Compound & Case & Theory & Remark & Result \\
\hline
neutral Si–N hydrolysis of Si(NH$_{2}$)$_{3}$-N(SiH$_{3}$)$_{2}$ (Si3N4 cluster model) in water & neat H₂O, associative path, 3 added explicit H₂O & r²SCAN-D4/SMD//B3LYP-D4 & this method missed its lab check; the change with temperature is unreliable; probably overstates the barrier, as another protonated group would leave first; ωB97M-V's Si-N barriers are far below those from measured etch rates & log10 of the Eyring rate constant per bond (s⁻¹) in pure water at 80 °C -0.2; log10 of the Eyring rate constant per bond (s⁻¹) in pure water at 160 °C 1.5 \\
aqueous cleavage of the Ti-N bond of Ti(NH2)3-NHTi(NH2)3 (a cluster model of a nitrogen-rich nitride of Ti) by H2O2 (keeping its O-O bond) & plus 3 explicit H2O, etchant conc. 1 M, route beginning with attachment of the incoming group to the metal & PBE0-D3(BJ)/SMD//B3LYP-D4 & this method missed its lab check; the change with temperature is unreliable; another path, with a much lower barrier, may be taken instead; the metal has fewer neighbors than in many solids, so may react far more easily than its film; the metal may hold too few waters; ωB97M-V's barriers on metals are below measured ones; forms with a further bridge, which can be much lower, were left out & log10 of the reaction rate per bond in 1/s from the Eyring equation at 80 °C with 1 M etchant 6.5 \\
breaking of the silicon-silicon bond in SiH$_{2}$(OH)-Si(SiH$_{3}$)$_{3}$ (a molecular model of silicon) by the F⁻ ion in water & microsolvated by 3 extra waters, 1 mol/L etchant, associative route & ωB97M-V/C-PCM//B3LYP-D4 & this method missed its lab check; the change with temperature is unreliable; B3LYP-D4 and ωB97M-V disagree, so the saddle may be misplaced & log10 of the reaction rate per bond in 1/s from the Eyring equation at 80 °C with 1 M etchant 4.3 \\
the aqueous oxidation of the Si-Si bond of SiH3-SiH3 (a cluster model of silicon) by peracetic acid with HF & 3 further explicit waters, etchant at 1 mol/L, its parts already together, one-step oxidation & PBE0-D3(BJ)/SMD//B3LYP-D4 & this method missed its lab check; the change with temperature is unreliable & log₁₀(k$_{TST}$/s⁻¹) per bond (80 °C, [preassociated etchant] = 1 M) -4.1 \\
rupture of the Si–O bond of the HSQ model compound SiH$_{2}$(OH)–OSiH$_{3}$ by the OH⁻ anion in aqueous media & microsolvated by 3 extra waters, 1 mol/L etchant, associative route & LC-ωPBE-D3(BJ)/SMD//B3LYP-D4 & this method missed its lab check; the change with temperature is unreliable & log10 of the reaction rate per bond in 1/s from the Eyring equation at 80 °C with 1 M etchant 5.4 \\
the aqueous cleavage of the In-N bond of In(OH)2(H2O)-NHIn(OH)2(H2O) (a cluster model of InN) by HF & 3 further explicit waters, etchant at 1 mol/L, a path on which the metal first binds the new group & LC-ωPBE-D3(BJ)/SMD//B3LYP-D4 & this method missed its lab check; the change with temperature is unreliable; the metal has fewer neighbors than in many solids, so may react far more easily than its film; the metal may hold too few waters; ωB97M-V's barriers on metals are below measured ones; forms with a further bridge, which can be much lower, were left out & log10 of the reaction rate per bond in 1/s from the Eyring equation at 80 °C with 1 M etchant 0.9 \\
Si–H bond-breaking reaction of Si(OH)F$_{2}$-H with HF in water & microsolvated by 3 extra waters, 1 mol/L etchant, associative route & ωB97M-V/C-PCM//B3LYP-D4 & this method missed its lab check; the change with temperature is unreliable & log10 of the reaction rate per bond in 1/s from the Eyring equation at 80 °C with 1 M etchant 1.5 \\
the aqueous cleavage of the Si-O bond of Si(OH)3-OSn(OH)3 (a cluster model of a silicate of Sn) by OH⁻ & 3 further explicit waters, etchant at 1 mol/L, associative path & LC-ωPBE-D3(BJ)/SMD//B3LYP-D4 & this method missed its lab check; the change with temperature is unreliable; the metal has fewer neighbors than in many solids, so may react far more easily than its film; the metal may hold too few waters; forms with a further bridge, which can be much lower, were left out & log10 of the reaction rate per bond in 1/s from the Eyring equation at 80 °C with 1 M etchant -0.8 \\
aqueous SiF$_{3}$-OSi(OH)$_{3}$ + HCl reaction (Si–O cleavage, SiO$_{2}$ cluster model) & associative route in 1 M pre-associated etchant with 3 extra explicit solvent waters & r²SCAN-D4/SMD//B3LYP-D4 & this method missed its lab check; the change with temperature is unreliable & log₁₀(k$_{TST}$/s⁻¹) per bond (80 °C, [preassociated etchant] = 1 M) 0.2 \\
the aqueous cleavage of the Si-H bond of Si-H on the dimer of a nine-atom cage cut from Si(100) and capped with H (a cluster model of silicon) by HF & 3 further explicit waters, etchant at 1 mol/L, direct path with no adduct & LC-ωPBE-D3(BJ)/SMD//B3LYP-D4 & this method missed its lab check; the change with temperature is unreliable & log10 of the reaction rate per bond in 1/s from the Eyring equation at 80 °C with 1 M etchant -7.6 \\
aqueous Ge(OH)$_{3}$-OGe(OH)$_{3}$ + HF reaction (Ge–O cleavage, GeO$_{2}$ cluster model) & microsolvated by 3 extra waters, 1 mol/L etchant, associative route & LC-ωPBE-D3(BJ)/SMD//B3LYP-D4 & this method missed its lab check; the change with temperature is unreliable & log10 of the reaction rate per bond in 1/s from the Eyring equation at 80 °C with 1 M etchant 5.8 \\
the aqueous cleavage of the Si-O bond of SiF3-OB(OH)2 (a cluster model of borosilicate glass) by OH⁻ & 3 further explicit waters, etchant at 1 mol/L, associative path & LC-ωPBE-D3(BJ)/SMD//B3LYP-D4 & this method missed its lab check; the change with temperature is unreliable & log10 of the reaction rate per bond in 1/s from the Eyring equation at 80 °C with 1 M etchant 4.0 \\
splitting of the Si–Si bond of the Si model cluster SiH$_{3}$-SiH$_{3}$ on reaction with the H$_{2}$F$_{3}$⁻ anion under aqueous conditions & microsolvated by 3 extra waters, 1 mol/L etchant, associative route & LC-ωPBE-D3(BJ)/SMD//B3LYP-D4 & this method missed its lab check; the change with temperature is unreliable & log10 of the reaction rate per bond in 1/s from the Eyring equation at 80 °C with 1 M etchant -4.3 \\
aqueous cleavage of the Si-O bond of Si(OH)2-O in the ring Si(OH)2O(Si(OH)2O)2 (a cluster model of strained SiO2) by water (helped by H3PO4) & microsolvated by 3 extra waters, 1 mol/L etchant, associative route & ωB97M-V/C-PCM//B3LYP-D4 & this method missed its lab check; the change with temperature is unreliable & log10 of the reaction rate per bond in 1/s from the Eyring equation at 80 °C with 1 M etchant -0.4; log10 of the reaction rate per bond in 1/s from the Eyring equation at 160 °C with 1 M etchant -0.3 \\
oxidation of the In–N bond in the InN cluster model InCl$_{2}$(H$_{2}$O)-NH$_{2}$ by H$_{2}$O$_{2}$ in aqueous solution & microsolvated by 3 additional H2O, c(etchant) = 1 mol/L, oxidation in multiple steps & PBE0-D3(BJ)/SMD//B3LYP-D4 & this method missed its lab check; the change with temperature is unreliable; the metal has fewer neighbors than in many solids, so may react far more easily than its film; the metal may hold too few waters; ωB97M-V's barriers on metals are below measured ones & log10 of the reaction rate per bond in 1/s from the Eyring equation at 80 °C with 1 M etchant -8.4 \\
H$_{3}$PO$_{4}$-promoted hydrolytic cleavage of the Si–O bond of Si(NH$_{2}$)(OH)$_{2}$-OSiH$_{3}$ (a cluster representing silicon oxynitride) in water & microsolvated by 3 extra waters, 1 mol/L etchant, associative route & ωB97M-V/C-PCM//B3LYP-D4 & this method missed its lab check; the change with temperature is unreliable; probably overstates the barrier, as another protonated group would leave first & log10 of the reaction rate per bond in 1/s from the Eyring equation at 80 °C with 1 M etchant 4.5; log10 of the reaction rate per bond in 1/s from the Eyring equation at 160 °C with 1 M etchant 3.9 \\
aqueous oxidation of the Si-H bond of Si(OSiH3)3-H (a cluster model of silicon's native oxide) by H2O2 with HCl & 3 extra explicit H2O, preassociated etchant at 1 mol/L, multistep oxidation & PBE0-D3(BJ)/SMD//B3LYP-D4 & this method missed its lab check; the change with temperature is unreliable & log₁₀(k$_{TST}$/s⁻¹) per bond (80 °C, [preassociated etchant] = 1 M) -5.4 \\
neutral hydrolysis of the P–O bond in PO(OH)$_{2}$-OSi(OH)$_{3}$ (a cluster model of phosphosilicate glass) in aqueous solution & neat H₂O, associative path, 3 added explicit H₂O & PBE0-D3(BJ)/SMD//B3LYP-D4 & this method missed its lab check; the change with temperature is unreliable & log10 of the Eyring rate constant per bond (s⁻¹) in pure water at 80 °C -7.9; log10 of the Eyring rate constant per bond (s⁻¹) in pure water at 160 °C -4.2 \\
oxidation of the Ge–Si bond in the SiGe cluster model Ge(SiH$_{3}$)$_{3}$-SiH$_{3}$ by HO$_{2}$⁻ in water & microsolvated by 3 additional H2O, c(etchant) = 1 mol/L, oxidation in multiple steps & r²SCAN-D4/SMD//B3LYP-D4 & this method missed its lab check; the change with temperature is unreliable; the vibrations don't confirm a saddle; a lower path may exist; ωB97M-V's barriers for Ge and SiGe are far above those from measured etch rates & log10 of the reaction rate per bond in 1/s from the Eyring equation at 80 °C with 1 M etchant 6.3 \\
oxidation of the Ge–H bond in the Ge cluster model Ge(GeH$_{3}$)F$_{2}$-H by peracetic acid in aqueous solution & one-step oxidation pathway at c$_{etchant}$ = 1 M, model with 3 additional explicit H₂O & r²SCAN-D4/SMD//B3LYP-D4 & this method missed its lab check; the change with temperature is unreliable; B3LYP-D4 and ωB97M-V disagree, so the saddle may be misplaced; ωB97M-V's barriers for Ge and SiGe are far above those from measured etch rates & log10 of the reaction rate per bond in 1/s from the Eyring equation at 80 °C with 1 M etchant 1.7 \\
B-O bond-breaking step in the acid hydrolysis of borosilicate glass by aqueous H$_{3}$O⁺ (cluster model B(OH)F-OSi(OH)$_{3}$) & microsolvated by 3 extra waters, 1 mol/L etchant, associative route & LC-ωPBE-D3(BJ)/SMD//B3LYP-D4 & this method missed its lab check; the change with temperature is unreliable; probably too high, as the hydronium must stay beside the bond & log10 of the reaction rate per bond in 1/s from the Eyring equation at 80 °C with 1 M etchant 2.0; log10 of the reaction rate per bond in 1/s from the Eyring equation at 160 °C with 1 M etchant 2.0 \\
aqueous Si-O bond rupture in the Si(OSiH$_{3}$)$_{2}$(NH$_{2}$)-OSiH$_{3}$ cluster model of Si oxynitride with HF as the etching species & microsolvated by 3 extra waters, 1 mol/L etchant, associative route & PBE0-D3(BJ)/SMD//B3LYP-D4 & this method missed its lab check; the change with temperature is unreliable; probably overstates the barrier, as another protonated group would leave first & log10 of the reaction rate per bond in 1/s from the Eyring equation at 80 °C with 1 M etchant 6.2 \\
Ti–N bond-breaking reaction of Ti(OH)$_{3}$-NH$_{2}$ (a cluster representing an oxidized titanium nitride surface) with F⁻ in water & plus 3 explicit H2O, etchant conc. 1 M, route beginning with attachment of the incoming group to the metal & DLPNO-CCSD(T)/CBS//B3LYP-D4 plus ωB97M-V/SMD solvation & this method missed its lab check; the change with temperature is unreliable; the metal has fewer neighbors than in many solids, so may react far more easily than its film; the metal may hold too few waters; ωB97M-V's barriers on metals are below measured ones & log10 of the reaction rate per bond in 1/s from the Eyring equation at 80 °C with 1 M etchant 8.0 \\
the aqueous cleavage of the Si-O bond of SiF3-OSi(CH3)3 (a cluster model of a silylated oxide or low-k film) by HF & 3 further explicit waters, etchant at 1 mol/L, associative path & r²SCAN-D4/SMD//B3LYP-D4 & this method missed its lab check; the change with temperature is unreliable & log10 of the reaction rate per bond in 1/s from the Eyring equation at 80 °C with 1 M etchant 5.2 \\